Simulation summary

With HSE06 on r²SCAN geometries, we obtain for a Ga atom (bonded to 4 O; 3.63 Å from the defect) at interstitial H (charge -1; as H on metal; nearest metals Zn at 1.7 Å, Zn at 1.7 Å, Zn at 2.6 Å, Zn at 2.8 Å and Zn at 3.3 Å) in amorphous form of InGaZnO$_{4}$ (remark: such values missed their lab check; a learned potential made the glass; usually not the lowest form at this charge; includes a lasting rearrangement of the glass) a quadrupole coupling C_Q of ⁷¹Ga of 12.5 MHz.